- monoclinic Lu<sub>2</sub>GeSiO<sub>7</sub> in Cm, neutral Cu<sub>i</sub> center, 33-atom supercell: HSE06 calculated E<sub>LUMO</sub> − E<sub>HOMO</sub> 1.165 eV, cell spin magnetic moment 1 μ_B, highest spin magnetic moment among all atomic sites 0.112 μ_B
- MoSTe in P-6m2, Bi substituting for Te, 1 in 8: HSE06+D3(BJ) calculated E<sub>LUMO</sub> − E<sub>HOMO</sub> 0.000 eV